Within r2SCAN, monoclinic Ti3Zn4Al2 (C2/m) is found to have a unscreened plasma energy of free electrons of 3.32 eV, a least unscreened plasma energy over polarisations of 2.39 eV, a lowest plasmon of 15.87 eV, a sunlight absorbed by an opaque piece of 48 %, a daylight through a 10 nm film of 33 % and a width of hyperbolic range of 0.00 eV.
Hf3Fe2Rh (P4/mmm) was studied in r2SCAN, where its unscreened plasma energy of free electrons equals 4.39 eV, its lowest plasmon equals 15.90 eV, its sunlight absorbed by an opaque piece equals 46 %, its daylight through a 10 nm film equals 25 %, its width of hyperbolic range equals 0.00 eV and its mean interband ε2 from 800 to 2500 nm equals 27.